Simulation summary

magnesium- and molybdenum-codoped wurtzite GaN, with 12.5% and 4.17% of cation sites occupied, respectively, single-domain, fully relaxed Ga₄₀Mg₆Mo₂N₄₈ supercell, one special quasi-random structure by DFT-PBEsol (remark: not checked against measurements) → elastic stiffness constant C11 301 GPa, elastic stiffness constant C12 121 GPa, elastic stiffness constant C13 93 GPa, elastic stiffness constant C33 306 GPa, elastic stiffness constant C44 79 GPa
polar orthorhombic (Pca21) Hf0.5Zr0.5O2 with Sc on 12.5% of the cation sites and compensating vacancies on 3.12% of the O sites, (001) film at 0% biaxial strain, one quasi-random Hf14Zr14Sc4O62 cell, single domain, axis 1 the long one and 3 along the polarization as counted from fluorite by DFT (LDA) (remark: not checked against measurements; the polar phase is strongly distorted) → elastic stiffness constant C11 354 GPa, elastic stiffness constant C22 420 GPa, elastic stiffness constant C33 423 GPa, elastic stiffness constant C23 144 GPa, elastic stiffness constant C13 117 GPa, elastic stiffness constant C12 149 GPa
calcium- and hafnium-codoped wurtzite AlN, with 16.7% and 16.7% of cation sites occupied, respectively, (0001) film, +1% biaxial strain, one Al₃₂Ca₈Hf₈N₄₈ SQS, single-domain by DFT-PBEsol (remark: not checked against measurements) → elastic stiffness constant C11 251 GPa, elastic stiffness constant C12 123 GPa, elastic stiffness constant C13 111 GPa, elastic stiffness constant C33 186 GPa, elastic stiffness constant C44 83 GPa
w-Al₀.₇₅Sc₀.₂₅N with 6.25% Si and 2.08% compensating vacancies on the cation sublattice, (0001) film, +2% biaxial strain, one Al₃₂Sc₁₂Si₃N₄₈ SQS, single-domain by r²SCAN+rVV10 (remark: not checked against measurements) → elastic stiffness constant C11 301 GPa, elastic stiffness constant C12 126 GPa, elastic stiffness constant C13 116 GPa, elastic stiffness constant C33 193 GPa, elastic stiffness constant C44 113 GPa
polar Pca2₁ phase of HfO₂ with 12.5 cat.% Al and 12.5 cat.% Nb, fully relaxed, one Hf₂₄Al₄Nb₄O₆₄ special quasirandom structure (SQS), single-domain, x_1 along the long axis and x_3 along P, with P referenced to fluorite by DFT-PBEsol (remark: not checked against measurements) → elastic stiffness constant C11 215 GPa, elastic stiffness constant C22 353 GPa, elastic stiffness constant C33 337 GPa, elastic stiffness constant C23 108 GPa, elastic stiffness constant C13 38 GPa, elastic stiffness constant C12 82 GPa
wurtzite AlN doped with 33.3% Sc on the cation sites, (0001) film, +3% biaxial strain, one Al₃₂Sc₁₆N₄₈ SQS, single-domain by DFT (LDA) (remark: not checked against measurements) → elastic stiffness constant C11 294 GPa, elastic stiffness constant C12 153 GPa, elastic stiffness constant C13 144 GPa, elastic stiffness constant C33 105 GPa, elastic stiffness constant C44 130 GPa
wurtzite ZnO doped with 41.7% Mg on the cation sites, single-domain, fully relaxed Zn₂₈Mg₂₀O₄₈ supercell, one special quasi-random structure by DFT-PBEsol (remark: not checked against measurements) → elastic stiffness constant C11 196 GPa, elastic stiffness constant C12 113 GPa, elastic stiffness constant C13 101 GPa, elastic stiffness constant C33 182 GPa, elastic stiffness constant C44 42 GPa
Pca2₁ HfO₂ with 6.25% Er on cation sites, compensated by vacancies on 1.56% of O sites, (111) thin film under 0% epitaxial strain, equal biaxial, one Hf₃₀Er₂O₆₃ SQS supercell, single-domain, Cartesian 1 along the longest lattice vector of the polar cell, 3 along +P with fluorite as the zero of polarization by DFT-PBEsol (remark: not checked against measurements) → elastic stiffness constant C11 373 GPa, elastic stiffness constant C22 382 GPa, elastic stiffness constant C33 379 GPa, elastic stiffness constant C23 128 GPa, elastic stiffness constant C13 118 GPa, elastic stiffness constant C12 149 GPa
polar orthorhombic (Pca21) Hf0.5Zr0.5O2 with Gd on 6.25% of the cation sites and compensating vacancies on 1.56% of the O sites, (001) film at -1% biaxial strain, one quasi-random Hf15Zr15Gd2O63 cell, single domain, axis 1 the long one and 3 along the polarization as counted from fluorite by DFT (r2SCAN) (remark: not checked against measurements) → elastic stiffness constant C11 391 GPa, elastic stiffness constant C22 386 GPa, elastic stiffness constant C33 394 GPa, elastic stiffness constant C23 134 GPa, elastic stiffness constant C13 122 GPa, elastic stiffness constant C12 164 GPa
wurtzite Al₀.₆₇Sc₀.₃₃N alloyed with Be at 2.08% of the metal sites and O at 2.08% of the non-metal sites, single-domain, fully relaxed Al₃₁Sc₁₆BeN₄₇O supercell, one special quasi-random structure by DFT (LDA) (remark: not checked against measurements) → elastic stiffness constant C11 298 GPa, elastic stiffness constant C12 150 GPa, elastic stiffness constant C13 133 GPa, elastic stiffness constant C33 180 GPa, elastic stiffness constant C44 100 GPa
polar orthorhombic (Pca21) Hf0.25Zr0.75O2 with Ge on 6.25% of the cation sites, stress-free, one quasi-random Zr23Hf7Ge2O64 cell, single domain, axis 1 the long one and 3 along the polarization as counted from fluorite by hybrid DFT (HSE06) (remark: not checked against measurements) → elastic stiffness constant C11 263 GPa, elastic stiffness constant C22 385 GPa, elastic stiffness constant C33 388 GPa, elastic stiffness constant C23 132 GPa, elastic stiffness constant C13 72 GPa, elastic stiffness constant C12 105 GPa
wurtzite AlN doped with 4.17% Gd on the cation sites, single-domain, fully relaxed Al₄₆Gd₂N₄₈ supercell, one special quasi-random structure by DFT (LDA) (remark: not checked against measurements) → elastic stiffness constant C11 369 GPa, elastic stiffness constant C12 142 GPa, elastic stiffness constant C13 117 GPa, elastic stiffness constant C33 345 GPa, elastic stiffness constant C44 107 GPa